MS0 run on Fe2PtPdSi2 (P4mm, tetragonal) finished: DOS near E_F (about ±0.4 eV) = 0.370 states/eV per atom, spin polarization around the Fermi energy = -36.89 %, maximum spin magnetic moment on a single atom = 2.020 Bohr magnetons
PBEsol+SOC run on Mo3W3Si2 (R32), 1 + 1 superlattice finished: DOS near E_F (about ±0.4 eV) = 0.469 states/eV per atom
r2SCAN+SOC run on Ta5V5Ru2 (Pmma, orthorhombic), (2,2) superlattice finished: DOS near E_F (about ±0.4 eV) = 0.832 states/eV per atom
PBEsol run on MoWRhCo (Pmmm, orthorhombic), (2,2) superlattice (remark: doubtful: differences from other cells or methods may come from unequal k-meshes, smearings or other settings) finished: DOS near E_F (about ±0.4 eV) = 0.737 states/eV per atom
r2SCAN run on LaNiSnSi (Cmcm, orthorhombic) finished: DOS near E_F (about ±0.4 eV) = 0.374 states/eV per atom
PBEsol run on MnCu4ZnAl2 (P4/mmm, tetragonal) finished: DOS near E_F (about ±0.4 eV) = 0.382 states/eV per atom, spin polarization around the Fermi energy = -19.43 %, maximum spin magnetic moment on a single atom = 3.122 Bohr magnetons
rMS-RPBEl run on HfVSe4 (P-3m1, trigonal) finished: DOS near E_F (about ±0.4 eV) = 0.396 states/eV per atom, spin polarization around the Fermi energy = 69.05 %, maximum spin magnetic moment on a single atom = 1.496 Bohr magnetons
r2SCAN run on γ′-TiCo3 (remark: doubtful) finished: DOS near E_F (about ±0.4 eV) = 0.747 states/eV per atom, spin polarization around the Fermi energy = -89.99 %, maximum spin magnetic moment on a single atom = 1.281 Bohr magnetons
r2SCAN-L run on VWC2 (Imm2) finished: DOS near E_F (about ±0.4 eV) = 0.672 states/eV per atom
r2SCAN run on TaW2 (Fd-3m, cubic) finished: DOS near E_F (about ±0.4 eV) = 0.818 states/eV per atom
HSE06 run on Sc2Ir4SnGe (P4/nmm), 2 + 2 superlattice (remark: doubtful: the k-mesh, or the interpolation on it, may be too coarse) finished: DOS near E_F (about ±0.4 eV) = 0.132 states/eV per atom
r2SCAN-L run on Ir3SiGe (P2/m, monoclinic), (1,1) superlattice finished: DOS near E_F (about ±0.4 eV) = 0.239 states/eV per atom